First-principles data

Measurements on Al2Te3 (phase not stated) find a band gap of 2.4 eV. According to OFR2, tetragonal Al$_{2}$Te$_{3}$ (space group I4$_{1}$md, No. 109) has a calculated electronic band gap of 1.9 eV.
At the HSE06 level, Y4ZnAl3 (space group P4/mmm) shows a calculated electronic band gap of 0.0 eV.
At the LDA level, rhombohedral Pb$_{3}$SnS$_{3}$Se (space group R3m, No. 160) (remark: doubtful: the gap is so narrow that the bands may be crossed or inverted) shows a calculated electronic band gap of 0.1 eV.
At the HSE06 level, a (001)-cut slab of TiPSe (≈12-Å-thick layer, indices in the ordered crystal's lattice basis) shows a calculated electronic band gap of 0.0 eV.
According to HSE06, orthorhombic CdHg$_{2}$Se$_{3}$ (space group Cmc2$_{1}$, No. 36) has a calculated electronic band gap of 0.5 eV.
At the r²SCAN level, a (100) film of ZrNb2C2 (about 10 Å thick (on the ordered crystal's own axes), with B for the outermost C) shows a calculated electronic band gap of 0.0 eV.
According to PBEsol, the (101) tetragonal Zr$_{4}$GaSi surface (space group P4/mcc, No. 124) (8.3 Å thick layer) has a calculated electronic band gap of 0.0 eV.
According to LDA, orthorhombic Sc$_{4}$CSe$_{2}$S (space group Cmmm, No. 65) has a calculated electronic band gap of 0.0 eV.
According to r²SCAN, the (110) monoclinic Sc$_{3}$Ir$_{2}$Ga$_{4}$ surface (space group C2/m, No. 12) (7.8 Å thick layer) has a calculated electronic band gap of 0.0 eV.
At the HSE03 level, trigonal NaLiCuF$_{6}$ (space group P312, No. 149) shows a calculated electronic band gap of 0.0 eV.
According to r²SCAN, Mg2HgZnS4 (space group I-42m) has a calculated electronic band gap of 2.2 eV.
At the HSE06 level, the (110) tetragonal ScAuAg surface (space group I4mm, No. 107) (7.4 Å thick layer) shows a calculated electronic band gap of 0.0 eV.
At the HSE06 level, the (101) tetragonal Co$_{2}$Pt$_{3}$Cu surface (space group P4/mmm, No. 123) (5.2 Å thick layer) shows a calculated electronic band gap of 0.0 eV.
According to HSE06, the (010) orthorhombic Sr$_{3}$Al$_{2}$Si$_{2}$ surface (space group Immm, No. 71) (9.5 Å thick layer) has a calculated electronic band gap of 0.0 eV.
According to evGW0@r²SCAN, rhombohedral MgHfO$_{3}$ (space group R$\bar{3}$, No. 148) has a calculated electronic band gap of 7.6 eV.
At the HSE06 level, the (010) monoclinic Ti$_{3}$VC$_{2}$N$_{2}$ surface (space group Cm, No. 8) (5.9 Å thick layer) shows a calculated electronic band gap of 0.0 eV.
At the HSE06 level, tetragonal Y$_{3}$Cu (space group P4/mmm, No. 123) shows a calculated electronic band gap of 0.0 eV.
At the HISS level, orthorhombic In$_{3}$GaP$_{3}$Sb (space group Amm2, No. 38) shows a calculated electronic band gap of 1.2 eV.
According to GW (G₀W₀@HSE06), Ag2 Hg1 I2 Se1 (space group Cmc2_1) has a calculated electronic band gap of 2.7 eV.
At the HISS level, In4GaPAs4 (space group Cm) shows a calculated electronic band gap of 1.0 eV.
According to LDA, trigonal CoPt$_{2}$Ni$_{2}$Si$_{4}$ (space group P3m1, No. 156) has a calculated electronic band gap of 0.0 eV.
According to r²SCAN+SOC, the (100) tetragonal Ti$_{3}$GaN surface (space group P4/mbm, No. 127) (11.3 Å thick layer) has a calculated electronic band gap of 0.0 eV.
As measured, bulk YFeO3 (Pnma) has a band gap of 2.6 eV. At the HSE06 level, the (001) YFeO$_{3}$ orthoferrite surface (5.1 Å thick layer) (remark: doubtful: the run may have ended in a false, metastable or unconverged electronic or spin state) shows a calculated electronic band gap of 1.6 eV.
According to r²SCAN, monoclinic Pd$_{2}$Co$_{8}$Ni (space group C2/m, No. 12) has a calculated electronic band gap of 0.0 eV.